PBE+D3(BJ) run on copper monoxide (CuO) in P4_2/mmc, No. 131, -2.25% biaxial strain in the (001) plane finished: density of states within about 0.2 eV of the Fermi level = 0.558 states/eV per atom, mean Fermi velocity = 2.986 10⁵ m/s
PBE run on NbSnSe4, sheet, on the lattice of NbSnS4 finished: density of states within about 0.2 eV of the Fermi level = 0.431 states/eV per atom
GFN1-xTB (tight binding) run on Ge3C in P6_3mc, No. 186, +2.25% biaxial strain in the (0001) plane finished: density of states within about 0.2 eV of the Fermi level = 0.126 states/eV per atom, energy relative to the unstrained cell = 9.588 meV/atom, mean in-plane stress, positive in tension = 3.446 GPa
PBE+D3(BJ) run on TiSSe in P3m1, No. 156 finished: density of states within about 0.2 eV of the Fermi level = 0.250 states/eV per atom, mean Fermi velocity = 3.651 10⁵ m/s
r2SCAN+rVV10 run on alpha-elemental tantalum finished: density of states within about 0.2 eV of the Fermi level = 1.245 states/eV per atom, mean Fermi velocity = 6.218 10⁵ m/s
rev-vdW-DF2 run on Al2Sn in I4/mmm, No. 139 (remark: doubtful: it relaxed to a cell whose proportions differ from the given one's by over 8%) finished: density of states within about 0.2 eV of the Fermi level = 0.467 states/eV per atom, mean Fermi velocity = 12.20 10⁵ m/s, shear modulus (Hill average) = 6.60 GPa, Young's modulus (Hill average) = 18.97 GPa, elastic constant C11 = 67.39 GPa, elastic constant C12 = 38.91 GPa
LDA+SOC run on Cu2PbPAs in P4mm, No. 99 finished: density of states within about 0.2 eV of the Fermi level = 0.379 states/eV per atom
PBE run on CoNiGeSi in Pmc2_1, No. 26, +3.6% shear strain between [001] and [100] finished: density of states within about 0.2 eV of the Fermi level = 0.375 states/eV per atom, energy relative to the unstrained cell = 6.631 meV/atom, shear stress = 4.579 GPa
PBEsol run on cadmium tin nitride (CdSnN2) in R3m, No. 160 finished: density of states within about 0.2 eV of the Fermi level = 0.165 states/eV per atom, mean Fermi velocity = 1.892 10⁵ m/s
r2SCAN run on MoB4 in Immm, +1% biaxial strain in the (001) plane finished: density of states within about 0.2 eV of the Fermi level = 0.080 states/eV per atom
PBEsol run on AgHP2O6 in R32 (remark: doubtful) finished: density of states within about 0.2 eV of the Fermi level = 0.100 states/eV per atom
PBE run on TaNb3CN3 in Pmm2, No. 25, +0.5% uniaxial strain along [001] finished: density of states within about 0.2 eV of the Fermi level = 0.373 states/eV per atom, energy relative to the unstrained cell = 0.421 meV/atom, uniaxial stress, positive in tension = 2.221 GPa
LDA run on CuAl2-type Zr2Fe finished: density of states within about 0.2 eV of the Fermi level = 1.007 states/eV per atom
LDA run on Ru2GeSi in Pmn2_1, No. 31 finished: density of states within about 0.2 eV of the Fermi level = 0.709 states/eV per atom
revPBE run on HgSnN2 in R3m, -1.2% uniaxial strain along [11-20] finished: density of states within about 0.2 eV of the Fermi level = 0.243 states/eV per atom, mean Fermi velocity = 1.894 10⁵ m/s, energy relative to the unstrained cell = 0.452 meV/atom, uniaxial stress, positive in tension = -0.735 GPa
SCAN run on SrPd2As2 in P4/nmm, No. 129 finished: density of states within about 0.2 eV of the Fermi level = 0.474 states/eV per atom
PBEsol run on Zn2Sn2C3 in R3m, No. 160 finished: density of states within about 0.2 eV of the Fermi level = 0.143 states/eV per atom
LDA run on InPbSi in P63/mmc, at 1.5 GPa finished: density of states within about 0.2 eV of the Fermi level = 0.390 states/eV per atom
PBEsol run on Ba2CrReO6 in Fm-3m, on the lattice of Sr2CrReO6 (remark: doubtful) finished: density of states within about 0.2 eV of the Fermi level = 0.242 states/eV per atom, spin polarisation near the Fermi level = -98.99 %, largest spin moment on one atom = 2.117 μB
PBEsol run on Ta3Nb2N5 in Amm2, No. 38, +0.5% biaxial strain in the (001) plane finished: density of states within about 0.2 eV of the Fermi level = 0.062 states/eV per atom, energy relative to the unstrained cell = 1.305 meV/atom, mean in-plane stress, positive in tension = 3.884 GPa
r2SCAN+SOC run on Sr2NbTiO6 in P4/mmm, No. 123 finished: density of states within about 0.2 eV of the Fermi level = 0.207 states/eV per atom
r2SCAN run on TiNbCu2 in Pmm2, No. 25 finished: density of states within about 0.2 eV of the Fermi level = 0.682 states/eV per atom, mean Fermi velocity = 3.943 10⁵ m/s
r2SCAN run on Nb3CrN4 in C2/m, No. 12 (remark: not the ground state) finished: density of states within about 0.2 eV of the Fermi level = 0.403 states/eV per atom, spin polarisation near the Fermi level = 10.58 %, largest spin moment on one atom = 2.228 μB
TPSS run on Ir7Ni in C2/m, No. 12, +2.4% biaxial strain in the (100) plane finished: density of states within about 0.2 eV of the Fermi level = 1.190 states/eV per atom, energy relative to the unstrained cell = 34.70 meV/atom, mean in-plane stress, positive in tension = 15.80 GPa
rev-vdW-DF2 run on RuNiSi4 in R-3m, at 2 GPa finished: density of states within about 0.2 eV of the Fermi level = 0.337 states/eV per atom
PBEsol run on MnVO2S2 in Pm, No. 6, at 12 GPa finished: density of states within about 0.2 eV of the Fermi level = 0.584 states/eV per atom, spin polarisation near the Fermi level = -42.27 %, largest spin moment on one atom = 2.141 μB
PBE run on hexagonal manganese monotelluride (remark: doubtful) finished: density of states within about 0.2 eV of the Fermi level = 0.167 states/eV per atom
SCAN run on ZrNbWC3 in P3m1 finished: density of states within about 0.2 eV of the Fermi level = 0.342 states/eV per atom
optB86b-vdW run on V6PbGe in P-6m2, No. 187 finished: density of states within about 0.2 eV of the Fermi level = 1.261 states/eV per atom
PBEsol run on B2 ScRu finished: density of states within about 0.2 eV of the Fermi level = 0.923 states/eV per atom, mean Fermi velocity = 5.156 10⁵ m/s
PW91 run on WRuO4 in Cmmm, No. 65, +2.4% biaxial strain in the (001) plane finished: density of states within about 0.2 eV of the Fermi level = 0.451 states/eV per atom
RPBE+D3 run on hcp Mg in P63/mmc, at 8 GPa finished: density of states within about 0.2 eV of the Fermi level = 0.376 states/eV per atom